DFT results

| Formula | Space group | System | Theory | Remark | Defect formation enthalpy ΔH_f [eV] |
|---|---|---|---|---|---|
| AuCu2AlS4 | I-42m | neutral antisite S on the Au sublattice, 32 atoms per supercell, pure elements as reference | HSE06 hybrid DFT | doubtful: it includes the strain energy of another functional's geometry | 1.1 |